{"compound": "Sr-Rh-Sn compound Sr₂Rh₃Sn", "space_group": "R3̄m", "method": "PBEsol", "electron-phonon resistivity at 300 K [uOhm cm]": 33.6}
{"compound": "titanium niobium carbide TiNb₂C₂", "space_group": "R3̄m", "method": "PBEsol", "(ρλ)_ab [10⁻¹⁶ Ω m²]": 25.10, "c-axis resistivity scaling figure of merit (ρ_0λ) [10⁻¹⁶ Ω m²]": 25.46, "isotropic Poisson ratio (VRH)": 0.264, "longitudinal acoustic velocity (polycrystalline average) [km/s]": 7.729, "v_t (polycrystal) [km/s]": 4.375, "elastic Debye temperature θ_D [K]": 628.4}